DFT results

With DFT-LDA, we obtain for Sb substituting for Sn in CrSnO2 [P63/mmc] (1 in 8) a density of states within about 0.4 eV of the Fermi energy of 0.199 states/eV per atom, a spin polarization around the Fermi energy of 43.97 %, a net spin magnetisation per cell of 23.61 μ_B and a maximum spin magnetic moment on a single atom of 2.830 μ_B. With r2SCAN meta-GGA, we obtain for a neutral Y-on-Au antisite (next to 3 Au, 5 Ga and 2 Y) in YAu3Ga2 [P-1] (24-atom cell) a density of states within about 0.4 eV of the Fermi energy of 0.366 states/eV per atom. With HSE06 hybrid DFT, we obtain for Ba₃ScPb₂O₉ [P3̄m1, trigonal] a density of states within about 0.4 eV of the Fermi energy of 0.506 states/eV per atom. Calculations on Cl substituting for Se in NbSn4S8Se2 [P-3m1] (1 in 6) with r2SCAN+D3(BJ) yield a density of states within about 0.4 eV of the Fermi energy of 0.239 states/eV per atom. With vdW-DF2, we obtain for Ta₈Pd [I4/mmm, tetragonal] a density of states within about 0.4 eV of the Fermi energy of 0.868 states/eV per atom. With DFT-LDA, we obtain for neutral Sb_Fe in filled skutterudite BaFe₄Sb₁₂ (cell size N_atoms = 34) a density of states within about 0.4 eV of the Fermi energy of 0.438 states/eV per atom, a net spin magnetisation per cell of 0.005 μ_B and a maximum spin magnetic moment on a single atom of 0.001 μ_B. Calculations on Ni₇AgB₄ [Amm2, orthorhombic] (well-separated dopants) with DFT (PBEsol) yield a density of states within about 0.4 eV of the Fermi energy of 0.568 states/eV per atom and a pair interaction energy E_int (negative values indicate attraction) of -0.230 eV. With r2SCAN meta-GGA, we obtain for neutral Nᵢ in MgPd₃Au₁₂ [P4/mmm, tetragonal] (cell size N_atoms = 32) a density of states within about 0.4 eV of the Fermi energy of 0.302 states/eV per atom. Calculations on Gd_Ta in 2Ha-TaSe₂ (1 out of 8) with rVV10 yield a density of states within about 0.4 eV of the Fermi energy of 0.557 states/eV per atom, a spin polarization around the Fermi energy of 2.44 %, a net spin magnetisation per cell of 6.591 μ_B and a maximum spin magnetic moment on a single atom of 6.944 μ_B. Calculations on RuCoNi₂Al₄ [P4/mmm, tetragonal] with r2SCAN meta-GGA yield a density of states within about 0.4 eV of the Fermi energy of 0.268 states/eV per atom, a spin polarization around the Fermi energy of 18.19 % and a maximum spin magnetic moment on a single atom of 1.045 μ_B. With r2SCAN meta-GGA, we obtain for neutral Co_Ir in MoIr₂Co [Cmcm, orthorhombic] (cell size N_atoms = 32) a density of states within about 0.4 eV of the Fermi energy of 0.589 states/eV per atom, a spin polarization around the Fermi energy of 15.61 %, a net spin magnetisation per cell of 12.19 μ_B and a maximum spin magnetic moment on a single atom of 1.540 μ_B. Calculations on K_Ba in BaMnAl₃ [Pm3̄m, cubic] (1 out of 8) with DFT-LDA yield a density of states within about 0.4 eV of the Fermi energy of 0.446 states/eV per atom. With HSE06 hybrid DFT, we obtain for As_Ru in B2 RuAl [Pm3̄m, cubic] (with 3.7% arsenic) a density of states within about 0.4 eV of the Fermi energy of 0.547 states/eV per atom. Calculations on Fe_Rh (13-fold site) in Mg₅Rh₆P [C2/m, monoclinic] (1 out of 12) with DFT (PBEsol) yield a density of states within about 0.4 eV of the Fermi energy of 0.405 states/eV per atom, a spin polarization around the Fermi energy of -30.03 %, a net spin magnetisation per cell of 3.278 μ_B and a maximum spin magnetic moment on a single atom of 2.857 μ_B. Calculations on Sc₃Ir₂Sn [P4/mmm, tetragonal] with v2-sregTM yield a density of states within about 0.4 eV of the Fermi energy of 0.430 states/eV per atom. Calculations on AuAg₅Zn₆ [Cmmm, orthorhombic] with SG4 yield a density of states within about 0.4 eV of the Fermi energy of 0.243 states/eV per atom. With DFT (PBEsol), we obtain for Be₂Nb₃ [P4/mbm, tetragonal] a density of states within about 0.4 eV of the Fermi energy of 0.896 states/eV per atom. Calculations on Zn_Al in AuAl [I4/mcm, tetragonal] (1 out of 16) with HSE06 hybrid DFT yield a density of states within about 0.4 eV of the Fermi energy of 0.234 states/eV per atom. With DFT-LDA, we obtain for C substituting for O (5-fold site) in Ti4O5 [I4/m] (5% C) a density of states within about 0.4 eV of the Fermi energy of 0.415 states/eV per atom. With HSE06 hybrid DFT, we obtain for Sc₂PtSn [P2₁/m, monoclinic] (remark: doubtful: the average over energy may be far from the value at the Fermi level itself, and can even change the other way) a density of states within about 0.4 eV of the Fermi energy of 0.206 states/eV per atom. Calculations on neutral Va_Sc in Sc₄MoAl₃ [I4/mmm, tetragonal] (cell size N_atoms = 32) with DFT (PBEsol) yield a density of states within about 0.4 eV of the Fermi energy of 0.758 states/eV per atom. Calculations on Si_Ni in B2 NiAl (1 out of 16) with DFT-LDA yield a density of states within about 0.4 eV of the Fermi energy of 0.363 states/eV per atom. With BLYP, we obtain for W_Ir in L12 VIr₃ (1 out of 24) a density of states within about 0.4 eV of the Fermi energy of 0.726 states/eV per atom. With AM05, we obtain for Sc₅Pd₂Au [I4/mcm, tetragonal] a density of states within about 0.4 eV of the Fermi energy of 1.206 states/eV per atom.